Computed values

Li2CaAg2Sb2 (No. 166) / DFT (PBEsol) / D(E) averaged from about 0.2 eV below to about 0.2 eV above EF 0.153 states/eV per atom
TiGa2 (No. 65), uniaxial strain ∥ [010]: +2.4% / AM05 / D(E) averaged from about 0.2 eV below to about 0.2 eV above EF 0.438 states/eV per atom
UFeSn (P-62m) / DFT-LDA (remark: doubtful) / D(E) averaged from about 0.2 eV below to about 0.2 eV above EF 1.605 states/eV per atom / near-EF spin polarization 76.30 % / maximum local spin moment 1.431 μB
Fe3CoSi4 (No. 146), under biaxial strain of +1.2% in the (0001) plane / OFR2 / D(E) averaged from about 0.2 eV below to about 0.2 eV above EF 0.619 states/eV per atom / near-EF spin polarization -38.42 % / maximum local spin moment 0.944 μB